| crystal | symmetry | system | method | remark | isotropic component of the ¹⁷⁷Hf hyperfine tensor [MHz] | ¹⁷⁷Hf dipolar HFC A_dip (A∥ = A_iso + 2A_dip) [MHz] |
|---|---|---|---|---|---|---|
| monoclinic HfO2 | P21/c | Nb on Hf's site next to interstitial O, charge 0, spin 1/2, about C1 symmetry, nucleus: Hf with 8 O at 2.04 to 2.36 Å, 2.18 Å from the atom with the most spin | r²SCAN on HSE06 geometries | this charge is never the stable one; the isotropic part lacks core polarization | -19.4 | -0.64 |